When AgBa4Zn [P4/mmm] is calculated with HSE06 hybrid DFT, the average DOS within approximately ±0.4 eV of the Fermi level is 0.916 states/eV per atom. We ran HSE06 hybrid DFT on Mo incorporated on the Ru sublattice in marcasite-type N2Ru (substituted fraction x = 1/8) and found that its average DOS within approximately ±0.4 eV of the Fermi level is 0.204 states/eV per atom. When O incorporated on the N sublattice (site 1 of 5) in CN5Nb4Ti2 [P1] (substituted fraction x = 1/15) is calculated with HSE06 hybrid DFT, the average DOS within approximately ±0.4 eV of the Fermi level is 0.320 states/eV per atom. When the Cd2Mg2S3Te(11-20) surface [P3m1] (d_slab = 10.5 Å) is calculated with HSE06 hybrid DFT, the E_vac − E_VBM is 5.75 eV. We ran DFT (PBEsol) on the BaIr(11-20) surface [R-3m] (d_slab = 8.7 Å) and found that its surface formation energy is 0.76 J m⁻². We ran HSE06 hybrid DFT on PbTe3 [P4/nmm] and found that its average DOS within approximately ±0.4 eV of the Fermi level is 0.416 states/eV per atom. We ran MACE-MPA-0 (machine-learned potential) on the neutral O vacancy (site 3 of 3) in AlBiO6Sr2 [P2_1/c] (40-atom supercell, referenced to the pure elements) and found that its defect formation energy is 1.49 eV. When the Au2Ni4Sn7(100) surface [C2/m] (d_slab = 19.7 Å) is calculated with r2SCAN meta-GGA, the average nearest-neighbor distance is 2.608 Å, the film thickness (nucleus to nucleus) is 18.01 Å and the smallest interatomic separation is 2.522 Å. We ran r2SCAN meta-GGA on SnSi3O8 [P3] (remark: doubtful: the cell and its end members may not have kept one structure) and found that its E_mix (ref. SiO2 and SnO2, both P6322) is 9.296 meV/atom. We ran SevenNet-l3i5 (machine-learned potential) on Au2Pd6Pt [C2/m] and found that its volume is 16.0 Å³/atom. When the BiNiSe(001) surface [P2_13] (d_slab = 9.2 Å) is calculated with DFT-LDA, the computed electronic band gap is 0.00 eV. We ran r2SCAN meta-GGA on neutral Ru on the Sc site (site 3 of 3) in Ru6Sc5Ti [Cmmm] (36-atom supercell, referenced to the pure elements) and found that its defect formation energy is 1.37 eV. We ran rev-vdW-DF2 on AsMgSe3 [R-3] and found that its median energy of optical excitations is 3.669 eV. We ran r2SCAN meta-GGA on Y incorporated on the Sc sublattice (site 1 of 3) in S5Sc5Si [C2/m] (substituted fraction x = 1/20) and found that its unit-cell edge length a is 11.83 Å, its lattice parameter b is 5.274 Å, its c-axis length is 7.433 Å, its avg. dopant–NN distance (6 neighbors) is 2.718 Å and its per-atom volume change ΔV/V_0 is 1.195 %. When the Al4CoTi(010) surface [Amm2] (d_slab = 3.9 Å) is calculated with HSE12, the average DOS within approximately ±0.2 eV of the Fermi level is 0.448 states/eV per atom. We ran r2SCAN meta-GGA on the InPdSr(001) surface [Pnma] (d_slab = 12.7 Å) and found that its average nearest-neighbor distance is 2.900 Å, its film thickness (nucleus to nucleus) is 11.73 Å and its smallest interatomic separation is 2.698 Å. When the InMg5(100) surface [Amm2] (d_slab = 6.5 Å) is calculated with r²SCAN+SOC (remark: doubtful: it includes the strain energy of another functional's geometry), the surface formation energy is 0.76 J m⁻². When the CuO2Rb(100) surface [Cmcm] (d_slab = 12.1 Å) is calculated with vdW-DF3-opt2 (remark: doubtful: it includes the strain energy of another functional's geometry), the surface formation energy is 0.33 J m⁻². When the BeCs4P2(11-20) surface [R-3m] (d_slab = 9.0 Å) is calculated with DFT (PBEsol), the E_vac − E_CBM is 1.84 eV. When the (001) surface of Hf3TiIn [Cmcm] (8.7 Å film) is calculated with r2SCAN meta-GGA, the average DOS within approximately ±0.2 eV of the Fermi level is 1.062 states/eV per atom. We ran MS1 on Ga2S5Se3Zr4 [Cm] (remark: doubtful: it includes the strain energy of another functional's geometry) and found that its E_mix (ref. Zr2GaSe4 and Zr2GaS4, both P2/m) is 3.759 meV/atom. When the (010) surface of Sc5SbSe4 [Immm] (9.7 Å film) is calculated with DFT (PBEsol), the average DOS within approximately ±0.2 eV of the Fermi level is 0.663 states/eV per atom. When the neutral Ge vacancy (next to 4 Ni, 1 Pd and 4 Rh) in Ge2Ni2PdRh [P4mm] (24-atom supercell, referenced to the pure elements) is calculated with HSE06 hybrid DFT (remark: doubtful: it includes the strain energy of another functional's geometry), the defect formation energy is 4.30 eV. We ran HSE06 hybrid DFT on K incorporated on the Ba sublattice in Ba2Ga4Pd3Sn [C222] (substituted fraction x = 1/6) (remark: doubtful: it includes the strain energy of another functional's geometry) and found that its substitutional energy is 1.53 eV. We ran DFT (PBEsol) on the (001) surface of Ti3Zn2N [P4132] (6.8 Å film) and found that its surface formation energy is 2.37 J m⁻². We ran r²SCAN+rVV10+SOC on the RhSrZn(100) surface [P4/nmm] (d_slab = 9.0 Å) and found that its vacuum work function is 3.11 eV. When Sr3SeS2 [P-3m1] is calculated with PET-OMAD-S (machine-learned potential), the volume is 27.6 Å³/atom. When the (0001) surface of MoPt3Pd3 [P63/m] (6.7 Å film) is calculated with vdW-DF-cx (remark: doubtful: it includes the strain energy of another functional's geometry), the surface formation energy is 2.19 J m⁻². We ran HISS on the AsCoHfZr(001) surface [P2_1/m] (d_slab = 14.0 Å) and found that its computed electronic band gap is 0.00 eV. When the neutral In vacancy in AlHf9In2 [P4/mmm] (24-atom supercell, referenced to the pure elements) is calculated with r²SCAN+SOC (remark: doubtful: it includes the strain energy of another functional's geometry), the defect formation energy is 3.79 eV. When YLuF6 [Fm-3m] is calculated with DFT (PBEsol), the volume is 19.8 Å³/atom. When Ga substituting for Nb in rhombohedral KNbO3 [R3m] (1 in 9) is calculated with HSE06 hybrid DFT, the computed largest gap near E_F is 3.154 eV, the computed occupied-unoccupied gap is 0.000 eV, the total spin moment per cell is 1.999 Bohr magnetons and the largest atomic spin magnetic moment is 0.105 Bohr magnetons.